Simulation summary

orthorhombic CoNiCu₂ [Pmmm, No. 47] by DFT-LDA → density of states within about 0.2 eV of the Fermi level 1.257 states/eV per atom, mean Fermi velocity 2.373 10⁵ m/s, spin polarisation near the Fermi level -64.73 %, largest spin moment on one atom 1.523 μB